Calculations on Cr<sub>3</sub>NbHf<sub>2</sub>N<sub>6</sub> (P3m1, #156) with PBEsol+DMFT yield a largest lasting moment of a d shell in the paramagnet of 2.769 μB and a largest instantaneous moment of a d shell of 3.029 μB.